First-principles data

Calculations on Ga replacing Sn (Ga_{Sn}) (next to 5 S and 1 Te) in ordered SnS1.5Se0.25Te0.25 (Cm, monoclinic) (substituted fraction x = 1/8) with r2SCAN+rVV10 yield a computed maximum gap around the Fermi energy of 0.404 eV and a computed HOMO-LUMO energy gap ΔE_HL of 0.000 eV.
With optB88-vdW, we obtain for a neutral H interstitial in BaRh2Si9 (P-1) (48-atom cell, from the pure elements) (remark: doubtful: it includes the strain energy of another functional's geometry) a formation energy E_f of 0.66 eV.
With DFT (r2SCAN), we obtain for V2CoPd (P4/mmm, tetragonal) a cell volume per atom of 12.6 Å³/atom.
With r2SCAN+rVV10, we obtain for P replacing Te (P_{Te}) (3-fold site) in Sn2Te3 (R-3m, rhombohedral) (substituted fraction x = 1/21) a unit cell dimension a of 4.234 angstrom, a unit-cell edge length c of 29.96 angstrom, an average of the 3 shortest interatomic distances from the doping site of 2.617 angstrom and a relative change in volume per atom of -1.789 %.
Calculations on a neutral missing C atom (v_{C}) (site 3 of 7) in Ti2Nb3Ta2C7 (Cm, monoclinic) (periodic cell with 42 atoms) with DFT-PBEsol yield a density of states within about 0.4 eV of the Fermi energy of 0.328 states/eV per atom.
With hybrid DFT (HSE06), we obtain for the (110) face of TiNi4 (I4/m, tetragonal) (film 15.9 angstroms in thickness) (remark: doubtful: it includes the strain energy of another functional's geometry) a surface energy per unit area of 2.30 J/m².
With PET-OMat-S (machine-learned potential), we obtain for Pt replacing Pd (Pt_{Pd}) in MoSi2-type Ti2Pd (substituted fraction x = 1/9) an energy of substitution of -0.79 eV.
With hybrid DFT (HSE06), we obtain for a neutral missing In atom (v_{In}) in ordered Mg2.5Zn0.5In (C2/m, monoclinic) (32-atom cell, chemical potentials of the pure elements) (remark: doubtful: it includes the strain energy of another functional's geometry) a formation energy E_f of 0.74 eV.
Calculations on a neutral missing Na atom (v_{Na}) (site 2 of 2) in sodium peroxide (NaO) (P6_3/mmc, hexagonal) (O-rich environment, 32 atoms per supercell) with SevenNet-l3i5 (machine-learned potential) yield a formation energy E_f of -0.14 eV.
Calculations on LuPd2Si (Pnma, orthorhombic) with DFT-PBEsol yield a density of states within about 0.4 eV of the Fermi energy of 0.382 states/eV per atom.
Calculations on Ge replacing Al (Ge_{Al}) in MoCuAl4 (I4/mmm, tetragonal) (substituted fraction x = 1/16) with DFT (r2SCAN) yield an energy of substitution of 0.43 eV.
With DFT (LDA), we obtain for As substituting for P in Ti4P3 (I-43d) (1 in 12) (remark: doubtful: it includes the strain energy of another functional's geometry) an energy of substitution of 0.72 eV.
Calculations on ordered In0.5Ga0.5GeTe3 (P312, trigonal) with HSE06+D3(BJ) yield a cell volume per atom of 28.8 Å³/atom.
Calculations on Ge replacing In (Ge_{In}) (site 1 of 2) in Na3InP2 (P2_1/c, monoclinic) (substituted fraction x = 1/8) with hybrid DFT (HSE06) (remark: doubtful: it includes the strain energy of another functional's geometry) yield an energy of substitution of 1.29 eV.
With HSE12s, we obtain for the (11-20) face of ordered Cd0.5Hg0.5S (P3m1, trigonal) (film 10.4 angstroms in thickness) a computed minimum vertical band gap of 2.144 eV.
Calculations on the (010) face of Mg2La3Au3Sn (Amm2, orthorhombic) (film 13.1 angstroms in thickness) with DFT (r2SCAN) yield a density of states within about 0.2 eV of the Fermi energy of 0.762 states/eV per atom.
Calculations on the (100) surface of Na2Fe2OSe2 (I4/mmm) (8.0 Å film) with HSE12s (remark: doubtful) yield an electron affinity (EA) of 2.63 eV.
With r2SCAN+rVV10, we obtain for Ag2Al (C2/c, monoclinic) a density of states within about 0.2 eV of the Fermi energy of 0.291 states/eV per atom.
With DFT (r2SCAN), we obtain for the (110) face of TiNi2Ga (P4/mmm, tetragonal) (film 8.5 angstroms in thickness) a mean NN distance of 2.453 angstrom, a slab thickness between the outermost nuclei of 6.736 angstrom and a smallest interatomic separation of 2.409 angstrom.
Calculations on Ga replacing Si (Ga_{Si}) (6-fold site) in BaAu6Si8 (R-3, rhombohedral) (substituted fraction x = 1/16) with PET-MAD-S 1.6 (machine-learned potential) yield an energy of substitution of -0.01 eV.
Calculations on In substituting for Ga (site 5 of 7) in Ga7P3As3Sb (R3m) (1 in 21) with hybrid DFT (HSE06) yield a computed maximum gap around the Fermi energy of 0.564 eV and a computed HOMO-LUMO energy gap ΔE_HL of 0.564 eV.
Calculations on a neutral Ti-on-Zr antisite defect (Ti_{Zr}) in ordered Zr0.25Ti0.75Fe (P4/mmm, tetragonal) (32-atom cell, chemical potentials of the pure elements) with r2SCAN+rVV10 yield a formation energy E_f of -0.72 eV.
Calculations on the (11-20) face of ordered Mg0.4Cd0.6S (R-3m, rhombohedral) (film 7.5 angstroms in thickness) with DFT (r2SCAN) yield a computed VBM–CBM gap of 1.17 eV.
With optB88-vdW, we obtain for the (100) face of Ba2Mg6In (C2/m, monoclinic) (film 15.9 angstroms in thickness) (remark: doubtful) a density of states within about 0.2 eV of the Fermi energy of 0.563 states/eV per atom.